Calculated properties

At the DFT (PBEsol) level, the (100) surface of MnAuO3 (P21/m) (17.8 Å film) (remark: not the ground state) shows a surface energy per unit area of 0.87 J/m^2.
According to MACE-MPA-0 (machine-learned potential), the (100) surface of ZrRh2 (Pnma) (11.1 Å film) has a surface energy per unit area of 2.07 J/m^2.
At the PET-MAD-S 1.6 (machine-learned potential) level, trigonal GaAl3P3As(11-20) (P3m1) (thickness t = 7.8 Å) shows a surface energy per unit area of 0.83 J/m^2.
According to MACE-MPA-0 (machine-learned potential), orthorhombic NaCoF3(110) (Cmcm) (thickness t = 11.4 Å) has a surface energy per unit area of 0.61 J/m^2.
At the HSE06 hybrid DFT level, the (100) surface of La2NBi (P4/nmm) (9.5 Å film) (remark: doubtful: it includes the strain energy of another functional's geometry) shows a surface energy per unit area of 0.80 J/m^2.
According to PET-MAD-S 1.6 (machine-learned potential), the (110) surface of TaRu3Al2 (P4/mmm) (8.7 Å film) has a surface energy per unit area of 2.72 J/m^2.
According to DFT (PBEsol), hexagonal ZrCoC(10-10) (P-62m) (thickness t = 5.1 Å) has a surface energy per unit area of 2.69 J/m^2.
At the MACE-MPA-0 (machine-learned potential) level, orthorhombic Y3Cu2(110) (Cmmm) (thickness t = 12.7 Å) shows a surface energy per unit area of 1.01 J/m^2.
At the HSE06 hybrid DFT level, hexagonal Sc3RuRh2Ga3(10-10) (P-62m) (thickness t = 12.6 Å) (remark: doubtful: it includes the strain energy of another functional's geometry) shows a surface energy per unit area of 1.70 J/m^2.
According to HSE06 hybrid DFT, trigonal InAl3N2P2(11-20) (P3m1) (thickness t = 5.3 Å) (remark: doubtful: it includes the strain energy of another functional's geometry) has a surface energy per unit area of 0.44 J/m^2.
According to vdW-DF3-opt2, a (101) slab of tetragonal silver aluminium diselenide (AgAlSe2) (P4_2/m) (thickness t = 17.2 Å) (remark: doubtful: it includes the strain energy of another functional's geometry) has a surface energy per unit area of 0.40 J/m^2.
According to MEAM (force field), rhombohedral MoPd2(0001) (R-3m) (thickness t = 13.5 Å) has a surface energy per unit area of 1.11 J/m^2.
According to DFT (PBEsol), the (001) surface of NiCuAl (Cmcm) (9.5 Å film) has a surface energy per unit area of 2.11 J/m^2.
According to r2SCAN+D3(BJ)-ATM, triclinic CuNbO3(010) (P-1) (thickness t = 18.0 Å) has a surface energy per unit area of 0.89 J/m^2.
At the MACE-MPA-0 (machine-learned potential) level, the (010) surface of YNbO4 (P2/c) (5.4 Å film) shows a surface energy per unit area of 1.06 J/m^2.
According to SG4, tetragonal V3Cr(110) (P4/mmm) (thickness t = 8.2 Å) (remark: doubtful: it includes the strain energy of another functional's geometry) has a surface energy per unit area of 2.91 J/m^2.